- NaLi2YSb2 (P-3m1): r2SCAN volume 22.8 Å³/atom
- SrCaFe(PO4)2 (P-1): r2SCAN+U volume 12.7 Å³/atom
- FeNi4Zn3 (P4/mmm): r2SCAN volume 11.5 Å³/atom
- Hf6FeZn2 (P-62m): r2SCAN volume 19.1 Å³/atom
- La3Ir8Sn (R3m): r2SCAN volume 18.8 Å³/atom
- C15H11N5O (P-1): r2SCAN+rVV10 volume 9.5 Å³/atom
- NaV5Se8 (Cm): r2SCAN volume 21.0 Å³/atom
- Ti4O (Pmmm): r2SCAN volume 14.1 Å³/atom